First-principles data

Compound	Space group	Theory	Conduction-band effective mass [m_e]
hexagonal ordered GaTe0.5S0.5	P63mc	rVV10	0.22
monoclinic Cs3RbTeSSe4	Cm	DFT (r2SCAN)	0.53
Cu2Al2STe3	C2	hybrid DFT (HSE06)	0.21
monoclinic calcium pyrovanadate	C2/m	PBEsol+U	1.85